First-principles data

Ca3LaSb3 (R3c), (02-21) surface / r2SCAN+rVV10 (remark: may be polar) / surface energy γ 1.0 J/m²
Hf2MnAl3 (R-3m), (11-23) surface / r²SCAN / surface energy γ 1.9 J/m²
CuGa3P2S2 (P-4m2), (001) surface / r2SCAN+rVV10 (remark: may be polar) / surface energy γ 1.4 J/m²
cubic Mn₃Ga(221) slab (Pm3̄m) / r²SCAN / surface energy γ 1.6 J/m²
orthorhombic MgZn₂Se₃(010) slab (Imm2) / r²SCAN / surface energy γ 0.4 J/m²
monoclinic AuGaSe₂(112̄) slab (C2) / r²SCAN (remark: may be polar) / surface energy γ 0.3 J/m²
monoclinic GaTi₂TaO₈(211) slab (Pc) / r²SCAN / surface energy γ 1.2 J/m²
Cr₂GeC MAX phase(101̄1) slab / GGA-PBEsol / surface energy γ 1.9 J/m²
TmB18C3 (Imm2), (031) surface / r²SCAN (remark: may be polar) / surface energy γ 2.7 J/m²
rhombohedral Y₆ZrO₁₂(0001) slab (R3̄) / r²SCAN / surface energy γ 0.9 J/m²
orthorhombic Sr₂Bi₂O₇(100) slab (Imma) / r²SCAN / surface energy γ 1.1 J/m²
monoclinic Pb₂ScOsO₆(112̄) slab (C2/m) / r²SCAN / surface energy γ 1.1 J/m²